DFT results

crystal, symmetry, system, method, minimum optical phonon frequency ω_min at the Γ point (imaginary modes negative) [1/cm]
ordered AlAs0.25Sb0.75, "I-42m, no. 121", -, GGA-PBEsol, 66.99
dititanium nitride (Ti2N), "P-3m1, no. 164", "[11-20], [1-100] shear strain component = +1.2%", HSE03, 203.8